KSr<sub>2</sub>AsO (space group P4/mmm) | DFT (PBEsol) | enthalpy of formation -1.50 eV atom⁻¹
orthorhombic barium titanate | LDA+U | average ε<sub>∞</sub> 5.490 | mean long-wavelength refractive index 2.343; vs lab value: refractive index = 2.395 (orthorhombic, at 589 nm, least principal value); BaTiO3 (P4mm): electronic permittivity = 5.76 (approximate, square of visible refractive index 2.4)
Na<sub>2</sub>PbHgCl<sub>6</sub> (space group R3), under uniaxial strain of +1.5% in the [1-100] direction, other dimensions fixed | r2SCAN meta-GGA | E<sub>strain</sub> 0.704 meV per atom | applied uniaxial stress (σ > 0 for tension) 0.555 GPa
ordered AlP<sub>0.25</sub>As<sub>0.75</sub> (space group P3m1) | BEEF-vdW | calculated bandgap 1.82 eV
ordered Zn<sub>0.4</sub>Cd<sub>0.6</sub>S<sub>0.4</sub>Te<sub>0.6</sub> (space group Imm2) | Stillinger-Weber (force field) | atomic volume 27.8 A^3/atom
ordered Sn<sub>0.25</sub>Si<sub>0.75</sub> (space group Cm) | DFT-LDA | enthalpy of formation 0.10 eV atom⁻¹
CoNi<sub>5</sub>Al<sub>2</sub> (space group I4/mmm) | PBEsol+DMFT | long-time d-shell moment in the paramagnet (maximum over sites) 0.889 Bohr magnetons | largest instantaneous d-electron local moment 1.558 Bohr magnetons | effective mass enhancement 2.049
Li<sub>3</sub>Lu<sub>3</sub>ZnAg<sub>2</sub> (space group P-6) | DFT (PBEsol) | calculated bandgap 0.00 eV